Calculations on a (11-20)-oriented surface of Pb2SnSeTe2 (P3m1) (11.1 Å film) with DFT-r2SCAN yield an E_vac − E_CBM of 3.88 eV.

With WC, we obtain for the (110) surface of Hf3Mn2Ag (P4/mmm) (4.4 Å film) (remark: doubtful: it includes the strain energy of another functional's geometry) a surface formation energy of 2.13 J m-2.

With r2SCAN+SOC, we obtain for a (010)-oriented surface of Ir5Pt (Cmmm) (17.3 Å film) (remark: doubtful: it includes the strain energy of another functional's geometry) a surface formation energy of 3.27 J m-2.

With DFT-r2SCAN, we obtain for a neutral Si vacancy (site 5 of 5) in Ge2Si9C (Cm) (36-atom cell) a mean radial shift ⟨Δr⟩ of the defect's first neighbours (negative if inward) of -0.233 Å and a maximum host-atom displacement of 0.306 Å.

With DFT-HSE06, we obtain for a (100)-cut slab of InAl2P2As (about 8 Å thick (on the ordered crystal's own axes), with Sb for the outermost As) an E_vac − E_CBM of 3.99 eV.

Calculations on Nb substituting for Cd in zinc-blende CdTe (F-43m) (12.5% Nb) with M06-SX yield a total spin magnetic moment of the cell of 3 Bohr magnetons and a highest spin moment of any atom of 1.996 Bohr magnetons.

With DFT-HSE06, we obtain for As substituting for Ge in Sc5Ge2Te2 (Cmce) (1 in 8) a substitution energy of -0.68 eV.

Calculations on a (100)-oriented surface of Ni2SeTe2 (P-1) (10.9 Å film) with BLYP yield a DOS within ~0.2 eV of EF of 0.626 states/eV per atom.

Calculations on a (11-20)-oriented surface of HfIrGe (P6_3mc) (10.6 Å film) with DFT-PBEsol (remark: doubtful: the cells may differ in a second way, such as a distortion that only some of them made, so their differences needn't come from the stated change) yield a surface formation energy of 1.56 J m-2.

With DFT-r2SCAN, we obtain for ScCo2ZnGe2 (P-3m1) a volume per atom of 14.3 A^3/atom.

Calculations on a (110) film of HfPd2Sn (about 9 Å thick, with Zr for the outermost Hf) with HSEsol yield an electron work function of 4.15 eV.

Calculations on Ir substituting for Sn in Cu2ZnSnSe4 (I-42m) (1 in 4) with DFT-HSE06 (remark: doubtful: it includes the strain energy of another functional's geometry) yield a substitution energy of 2.52 eV.

Calculations on the (001) surface of KGaSe2 (C2/c) (5.4 Å film) with DFT-r2SCAN yield a surface formation energy of 0.32 J m-2.

With PET-OMAD-S (machine-learned potential), we obtain for BaMgCu (P-62m) a volume per atom of 27.2 A^3/atom.

Calculations on a neutral Bi vacancy (4-fold site) in CsMg4Bi3 (P4/mmm) (32-atom cell) with DFT-HSE06 yield a theoretical largest Eg near the Fermi energy of 0.617 eV, a theoretical gap between the highest occupied and lowest unoccupied levels of 0.000 eV, a total spin magnetic moment of the cell of 1 Bohr magnetons and a highest spin moment of any atom of 0.047 Bohr magnetons.

With DFT-r2SCAN, we obtain for a neutral Sn vacancy in Cd3SnTe4 (I-42m) (32-atom cell) a mean radial shift ⟨Δr⟩ of the defect's first neighbours (negative if inward) of -0.354 Å and a maximum host-atom displacement of 0.354 Å.